HfO₂ (Pca2₁), native O interstitial, charge +1, spin 1/2, about C1 symmetry, nucleus: Hf with 8 O at 2.04 to 2.30 Å, 2.19 Å from the atom with the most spin
functional: PBEsol on HSE06 geometries
remark: this charge is never the stable one; the electron may be partly the host's own; the isotropic part lacks core polarization
isotropic component of the ¹⁷⁷Hf hyperfine tensor: -7.85 MHz
dipolar ¹⁷⁷Hf hyperfine coupling constant T (A∥ = a_iso + 2T): -0.32 MHz